compound & symmetry & theory & strongest infrared line [cm-1] & strongest infrared line's intensity [km/mol] & total infrared intensity [km/mol] & highest polar longitudinal frequency [cm-1] \\
\hline
ZnTiTeO6 & P-31c & r²SCAN & 318 & 3116 & 8893 & 742 \\
chalcopyrite copper gallium sulfide & I-42d & r²SCAN & 327 & 344 & 946 & 390 \\
AgSnO(AsO4) & C2/c & r²SCAN & 763 & 988 & 4840 & 878 \\
Tl6SBr4 & P4/mnc & r²SCAN+rVV10 and r²SCAN & 70 & 647 & 2221 & 222 \\
RbY(SeO3)Cl2 & P-1 & r²SCAN & 670 & 975 & 3391 & 861 \\
MgScO₄B & Pmc2₁ & r²SCAN & 1210 & 1068 & 6254 & 1424 \\
AlYSr₂Te₅ & Cmc2₁ & r²SCAN+rVV10 and r²SCAN & 137 & 403 & 2062 & 363 \\
GaCuGeS₄ & I-4 & r²SCAN & 342 & 724 & 1822 & 407 \\
KCe(SO₄)₂·H₂O & P2₁/c & r²SCAN+U and HSE06 & 1110 & 1347 & 10205 & 3580 \\
titanium tellurite & Ia-3 & r²SCAN & 305 & 7001 & 17573 & 804 \\
C₆H₁₂CaO₁₄P₂ & P-1 & r²SCAN+rVV10 and r²SCAN & 2911 & 7212 & 30244 & 3624 \\
uranium(IV) silicate & I4₁/amd & r²SCAN+U and HSE06 & 815 & 2711 & 6326 & 1037 \\